ZrTiSe₂S₂ [P2/m], +1.5% (100) biaxial strain, out-of-plane dimension fixed; rev-vdW-DF2 (remark: doubtful: the gap is so narrow that the bands may be crossed or inverted); calculated lowest direct band-gap energy E_dir: 0.162 eV
In₂PbCl₂Br₂ [C2/m], biaxial ε∥ = -2.4%, (001) plane; HSE06 hybrid DFT; calculated lowest direct band-gap energy E_dir: 2.452 eV